formula, symmetry, case, theory, remark, result
H/Ge(111) at 1 ML coverage (one H atop each surface Ge), -, "band of the skeletal bend at Hf bonded to Ge and three N (mixed with the skeletal bend at N bonded to two C and Hf; torsion of CH3 bonded to N; one mode per cell) at the reacting site after the step Ge-H* + Hf(NMe2)4 → Ge-Hf(NMe2)3* + HNMe2, 1.2 nm² supercell", DFT (PBEsol), the product may have lower forms, vibrational frequency in the harmonic approximation 300 cm⁻¹
"aqueous conversion of [Co(C6H15NO3)(H2O)2]²⁺ (distorted octahedral, quartet, ligand bound by 3 alcohol OH and 1 amine N, protonated at coordinated alcohol O ×3) to [Co(C6H15NO3)(H2O)3]²⁺ (octahedral, quartet, ligand bound by 2 alcohol OH and 1 amine N, protonated at alcohol O and coordinated alcohol O ×2)", -, "balanced by liquid water; ligand, in any protonation state: triethanolamine", r²SCAN-D4/SMD//B3LYP-D4 with no outer waters, not checked against measurements, standard Gibbs free energy change at 25 °C 9.4 kJ mol⁻¹
tetragonal HfO2 (P42/nmc) with anion-sublattice substitution of 1.56% N and 1.56% H, -, fully relaxed Hf32O62NH supercell, DFT-LDA, the same calculation in r2SCAN+rVV10 missed its lab check; functionals disagree widely, "average clamped static dielectric constant 55.2; smallest principal static relative permittivity, strain-clamped 18.7; intermediate principal static dielectric constant at constant strain 69.3; highest principal static k value at fixed strain 77.5"
unsupported 6-cation-layer Hf0.5Zr0.5O2 (111) slab cleaved from the monoclinic P21/c phase, -, "Sr-doped on Hf sites, 1 Sr and 1 O vacancy per 49 Å² cell, Hf and Zr alternating by plane, bare, dopants in the outermost cation layer", r²SCAN+rVV10, this method missed its lab check, "E_seg, energy with the dopant at the segregated site minus that with it at the film center -2.240 eV per Sr"
solid Y(C9H15O2)3(bipy) (C9H15O2 has SMILES CC(C)C(=O)C=C([O-])C(C)C), -, "molecular crystal, space group P-1, 4 formula units per primitive cell, hypothetical packing copied from the Er analogue", rev-vdW-DF2, -, dens. 1.261 g/cm³
gaseous Rh(Me-amd)(CO)2, -, "10 Pa in 100 Pa of N2, Me-amd: N,N'-dimethylacetamidinate", unimolecular rate theory on r²SCAN-D4//PBE0-D3(BJ), the same calculation in ωB97M-V missed its lab check on main-group rates, log10 of the upper limit to the total single-step unimolecular decomposition rate in s⁻¹ at 400 °C -0.4
N2O adsorbed on Mo(110) precovered with 1.1 PhMe per nm², -, 1.75 nm² surface supercell, rev-vdW-DF2, an adsorbed state may be short-lived; it may split as it lands, shortest N–Mo bond length between adsorbate and surface 2.09 angstrom; N-N bond length of the adsorbed species 1.47 angstrom; N–O bond distance in the adsorbate 1.24 angstrom
step HCHO* → HCO* + H* on TMM-precovered Ru(0001) (2.9 TMM/nm²), -, "1.02 nm² cell, tmm: trimethylenemethane", optB88-vdW//rev-vdW-DF2, the same calculation in rev-vdW-DF2 missed its lab check on clean surfaces' barriers; any barrier to entering the layer is left out, ETS − E(gas-phase reactant) -0.75 eV
monoclinic gallium oxide, -, "Si replacing Ga complexed with Zn replacing Ga, charge +1, at a 4-fold site of Ga, C1 symmetry, local vibrational mode: the 3rd highest of 4, mainly a stretch of O-Si", RPBE at r²SCAN's lattice, "its lab check passed, but had no case like this", vibrational frequency in the harmonic approximation 842 cm⁻¹
[TiF(H2O)5]³⁺/[TiF(H2O)5]²⁺ redox couple in water, -, -, ωB97M-V/SMD//B3LYP-D4 with no outer waters and a literature proton hydration energy, this method missed its lab check; the method's mean absolute error on like measurements is 0.49 V, E°_red (vs. SHE) 2.02 V
bulk BAs (F-43m) in which Te substitutes for 3.12% of the As (N_Te = 1.1×10²¹ cm⁻³), -, "neutral dopants arranged periodically, fixed undoped r2SCAN cell, without spin-orbit interaction", TASK on r²SCAN geometries, the same calculation in HSE06 missed its lab check, "electron optical mass (pristine host, rigid-band model, same carrier concentration) 0.347 m0; ħω_p (unscreened, undoped host in the RBA, equal electron density) 2.13 eV"
amorphous Al2O3 surface at a coverage of 7.2 OH per nm², -, "N atom (bonded to 2 C and Ta; one of 4 alike) of intact adsorbed Ta(NMe2)5, 0.45 nm⁻² coverage", r²SCAN ΔSCF on r²SCAN+rVV10 geometries, "its lab check passed, but had no case like this; one small patch, and a learned potential made the glass; the surface is metastable, as it has a lower form; partly dissociated, with a bond stretched by over 18%; at best metastable, as a reacted form is lower; a bond of the surface opens", "N 1s core ionization energy (relative to the vacuum level of the surface with no adsorbate, calibrated using one experimental peak) 402.42 eV"
O-vacancy defect close to the Al2O3-on-GaAs(001) interface (GaAs termination: As), -, "2.2 Å into the amorphous Al2O3 from interface 1, the upper As-terminated (001) face of GaAs against Al2O3, total charge +1, reaction: H in the O vacancy → the vacancy + H on a nearby anion", HSE06 hybrid DFT, one path at one site in one model; an end point may not be fully relaxed; not checked against measurements, reaction energy 1.51 eV
Pt(CO)2_ads on platinum (111), -, -, rev-vdW-DF2, -, "net atoms-in-molecules (AIM) charge of the adsorbate 0.06 e; work-function difference between the surface with and without the adsorbate, one adsorbate per 1.29 nm² -0.02 eV; highest harmonic wavenumber of the adsorbate 2037 cm⁻¹"
reaction Si3H8* → SiH3SiH2* + SiH3* on Si-terminated PtSi(011) (axes b < a < c) precovered with 15.8 Si per nm², -, 1.58 nm² surface supercell, r²SCAN+rVV10//rev-vdW-DF2, not checked against measurements; the surface itself rearranges; the layer rearranges into a lower form than its reference; the search may have missed a lower arrangement of the layer, ΔrE for separately adsorbed species -1.43 eV
a-Ga-Zn-O (cation ratio Ga:Zn = 2:1), -, "Ga atom (bonded to 4 O at 1.84 to 1.87 Å), melt-quench model no. 7, without defects", LAK on r²SCAN geometries, such values missed their lab check; a learned potential made the glass, ⁷¹Ga NMR quadrupolar coupling parameter C_Q -15.3 MHz
buckled-dimer Si0.5Ge0.5(100)p(2×2) surface without adsorbates, -, "O atom (bonded to 2 Si of the surface) of reacted O2 (split into O (on Si) and O (on Ge and Si)), 0.82 nm⁻² coverage", HSE06 ΔSCF on r²SCAN+rVV10 geometries, not checked against measurements; one random arrangement of the alloy; other products may be lower, O 1s BE shift from O with 2 bonded H neighbors in H2O vapor -4.21 eV
a single Ta adatom on Zr(0001), -, -, transition-state theory on r²SCAN+rVV10 with PBEsol's prefactor, "this method missed its lab check on barriers; the slab's magnetism may be an artefact; only a scale, as the barrier is under 3 kT", jump rate per path along the easiest diffusion direction at 250 °C 8.9e+10 s⁻¹; jump rate per path along the easiest diffusion direction at 400 °C 1.6e+11 s⁻¹
hydrogen-terminated silicon (100)-(2×1) with one hydrogen atom at each end of every dimer, -, "band of the torsion of CH3 bonded to C (mixed with the skeletal bend at N bonded to two C and Hf; 2 modes per cell) at the reacting site after the step Si-H* + Hf(NEt2)4 → Si-Hf(NEt2)3* + HNEt2, 1.2 nm² supercell", rev-vdW-DF2, "not checked against measurements; the product may have lower forms; less sure, as it couples to atoms that were held", infrared intensity per cell for polarization perpendicular to the surface 0.1 km/mol
clean Al(111), -, "ordered monolayer of the carboxylic acid C7H6O2 (R-COOH → RCOO* + ½ H2, R = phenyl), areal density 4.84 nm⁻², 2-molecule supercell", optB88-vdW on rev-vdW-DF2 geometries, this kind of calculation missed its lab check; such changes were mostly too negative; noisy by about 0.05 eV; a thicker slab binds a little more weakly, Φ_coated − Φ_uncoated -1.61 eV
gas-phase ion-pair formation e⁻ + RhCp(NCMe) → Rh(NCMe)⁺ (rearranged) + Cp⁻ + e⁻, -, NCMe: acetonitrile, B2GP-PLYP-D3(BJ)//ωB97X-D3(BJ), not checked against measurements, thermochemical threshold at 0 K 8.28 eV
rhombohedral lanthanum aluminate, R-3c, "Sr replacing La complexed with an O vacancy, charge +1, atom: Al with 5 O at 1.77 to 1.87 Å, 2.1 Å from the defect", HSE06 ΔSCF on r²SCAN geometries, "such values missed their lab check, which had only other elements", ΔBE(Al 2p) vs. defect-free bulk 0.22 eV
AlAs (F-43m) with C on 3.12% of the Al sites (6.8×10²⁰ cm⁻³), -, "periodic array of neutral dopants, at the undoped r2SCAN lattice, no spin-orbit coupling", TASK on r²SCAN geometries, not checked against measurements, calculated average majority-spin in-gap impurity band energy relative to the VBM 1.39 eV; calculated offset from the valence band maximum to the bottom of the majority-spin in-gap dopant band 1.09 eV; calculated top of the majority-spin in-gap impurity band relative to the VBM 1.47 eV; occupation of the spin-up (majority) impurity band in the bandgap 96 %; projection of the spin-up (majority) in-gap impurity band onto the C atom 25 %; contribution from the neighbours of C to the impurity band in the band gap (majority spin) 45 %
a-Hf0.5Zr0.5O2 on a-SiO2, -, Si atom (bonded to 3 O at 1.66 to 1.70 Å and 1 Zr at 2.88 Å; 1.4 Å from the defect's centre; 0.9 Å into the amorphous SiO2 from the interface) at an O vacancy (charge 0; 0.3 Å into the amorphous Hf0.5Zr0.5O2 from the interface) in a stack, HSE06 ΔSCF, atoms' shifts narrowly missed their lab check; one small model of the interface; the frozen core made Si's shifts 12% too large in test molecules, Si 2p CLS vs. mean BE inside defect-free a-SiO2 -1.77 eV
trigonal hafnium disulfide, P-3m1, "1T, tension along [2-1-10], other stresses relaxed", r²SCAN+rVV10, -, effective elastic modulus of the slowest sound wave at tensile strain ε = 10% 6.4 GPa; effective elastic modulus of the slowest sound wave at tensile strain ε = 12.5% 5.6 GPa
hydroxylated anatase TiO2(001) surface (4.7 terminal OH/nm²), -, "C atom (in C10H31N5Ta; bonded to 3 H and N; one of 10 alike) of reacted Ta(NMe2)5 (turned into C10H31N5Ta (with H from the slab, on O)), 0.78 nm⁻² coverage", HSE06 ΔSCF on r²SCAN+rVV10 geometries, not checked against measurements; the real surface's full reconstruction is left out; other products may be lower, C 1s core-level shift referenced to C with 3 H neighbours and one N neighbour in Ta(NMe2)5 vapour 0.01 eV
"SiH3CH3(ads) → SiH2CH3(ads) + H(ads) on TaSi2(10-12) (Si termination, Br precoverage 7.9 nm⁻²)", -, 1.53 nm² surface supercell, r²SCAN+rVV10//rev-vdW-DF2, "the same calculation in rev-vdW-DF2 missed its lab check on clean surfaces' barriers; the layer has a lower arrangement that the search missed; the surface itself rearranges; the layer rearranges into a higher form than its reference, and a lower one may exist; may include a further rebuilding of the surface; only an estimate, as no saddle converged", ETS − E(gas-phase reactant) 0.96 eV; ΔETS relative to the clean surface (gas-phase reference for both) 1.80 eV
"O-substituted TiN(100) (2.8 O per nm² on N sites), initially bare", -, "recoil ejection of TiO from the surface, Ti at z_top − 0.22 Å (z_top = highest atom), TiO kicked as one unit along the outward normal with its shared ligands, bonded to the surface via 3 Ti-N, 1 Ti-O and 4 O-Ti, A = 0.71 nm², T = 0 K", PBEsol on r²SCAN geometries, not checked against measurements, frozen-geometry removal energy E_rem of neutral TiO 12.58 eV
gallium nitride, -, "Sc replacing Ga complexed with a Ga vacancy, charge -2, spin 1/2, about C1 symmetry, nucleus: Ga with 4 N at 1.92 to 1.96 Å, 1.92 Å from the atom with the most spin, the higher in isotropic coupling's size of 2 such", r²SCAN on HSE06 geometries, the isotropic part lacks core polarization; in a test radical the isotropic part was over 25% off the all-electron value, isotropic hf interaction constant a of ⁶⁹Ga -104 MHz; axial hyperfine coupling constant b of ⁶⁹Ga (with A∥ = a + 2b) 1.08 MHz
*CHCCHCC → *CHCC + *CHC on the Al-terminated (100) facet of NiAl, -, -, harmonic transition-state theory on rev-vdW-DF2, "this method missed its lab check on barriers; the barrier may be too low, as DFT didn't follow the whole path", "200 °C forward rate constant, log10(k/s⁻¹) -1.7; 300 °C forward rate constant, log10(k/s⁻¹) 0.8; 400 °C forward rate constant, log10(k/s⁻¹) 2.6; log10 of the reverse rate constant in s⁻¹ at 300 °C, per site at unit coverages 0.6"
amorphous In-Ga-Zn oxide (In:Ga:Zn = 10:1:1), -, "Ga atom (neighbours O at 1.80, 1.82, 1.84 and 1.94 Å; nearest metal In at 3.01 Å; 2.23 Å from the defect) at an O vacancy (charge +2; the missing O was bonded to 3 In and 1 Ga; nearest metals Ga at 2.2 Å, In at 2.3 Å, In at 2.8 Å and Ga at 3.9 Å)", r2SCAN meta-GGA, "not checked against measurements; a learned potential made the glass; includes a lasting rearrangement of the glass; without the cell's charged background, about 0.2 eV higher per unit of positive charge; with the core hole its sign may differ", "initial-state contribution to the Ga 1s binding energy shift from the average over Ga atoms in the defect-free film 0.36 eV; Ga 1s binding energy shift in the initial-state approximation, relative to the same atom without the defect 0.33 eV"
reaction Zr(CH3O)(MeCp)* → Zr(CH3O)* + (MeCp)* on Si-terminated ZrSi2(021) (axes c < a < b), -, -, RPBE//rev-vdW-DF2, "close to its periodic image, so may depend on the cell's size; the barrier may be too low, as DFT didn't follow the whole path; a much lower path may exist", Ea from the adsorbed reactant 1.70 eV